Calculated properties

Task: estimate the r²SCAN result for a N–vacancy defect pair (N_S–Va_S) in 2H-MoS2 in P63/mmc (2H, expt. lattice, +1 charge state) (remark: such values missed their lab check, which had only other elements).
Answer: Mo 3d binding-energy shift from the defect-free crystal in the initial-state approximation (average of 3 atoms 1.9 Å from the defect center) 0.63 eV, S 2p binding-energy shift from the defect-free crystal in the initial-state approximation (average of 6 atoms 3.3 Å from the defect center) 0.47 eV and S 2p binding-energy shift from the defect-free crystal in the initial-state approximation (average of 6 atoms 3.7 Å from the defect center) 0.50 eV